{"formula": "gaseous In(SiCl3)Cl2", "case": "name: dichloro(trichlorosilyl)indium", "xc": "binary-encounter-Bethe (BEB) theory on Hartree-Fock orbitals with an ωB97M-V threshold", "remark": "not checked against measurements", "kiz (Maxwellian, Te = 2 eV) [m³/s]": 2.9e-16, "kiz (Maxwellian, Te = 3 eV) [m³/s]": 3e-15, "kiz (Maxwellian, Te = 5 eV) [m³/s]": 2.3e-14, "kiz (Maxwellian, Te = 10 eV) [m³/s]": 1.3e-13}
{"formula": "reaction 2 RuH2(PF3)4(g) + 3 SiHCl3(g) + H2(g) → Ru2Si3(s) + 8 PF3(g) + 9 HCl(g)", "xc": "ωB97M(2) with measured sublimation enthalpies and rev-vdW-DF2's formation energy of the solid", "remark": "the same calculation in ωB97M-V missed its lab check", "reaction enthalpy at 298 K [eV]": 8.72}
{"formula": "Pd segregant at the N-terminated Cu(111)/WC-type TaN(0001) coincidence interface", "case": "0.66 nm² of interface per solute atom, surface cell ratio 4:3, relative rotation 30°, residual TaN strain -0.6% / -0.6%", "xc": "RPBE", "remark": "the same calculation in r2SCAN missed its lab check; an idealized interface, with no sites tried inside the TaN; the fracture surfaces are metastable", "Rice-Wang strengthening energy per solute atom (positive = strengthening, negative = embrittling), solute remaining on the TaN surface [eV]": 1.25}
{"formula": "(Mg, Hf)-codoped w-AlN with Mg on 8.33% and Hf on 8.33% of cation sites", "case": "(0001) layer biaxially strained by -2%, one Al40Mg4Hf4N48 quasirandom cell, no configurational averaging", "xc": "DFT (LDA)", "remark": "not checked against measurements", "unit-cell parameter a [Å]": 3.092, "lattice constant c [Å]": 5.040}